We ran r²SCAN+U on rhombohedral Bi$_{2}$NiMnO$_{6}$ (bismuth nickel manganese oxide) in #146 and found that its calculated band gap is 1.31 eV.
When hexagonal AsCsZn in #194 is calculated with DD-RSH-CAM with spin-orbit coupling, the calculated band gap is 1.20 eV.
When trigonal CsGeO$_{4}$V in #156 is calculated with HSE, the calculated band gap is 3.75 eV.
When double perovskite MgO$_{6}$Sr$_{2}$Te in #87 is calculated with r²SCAN, the calculated band gap is 3.53 eV.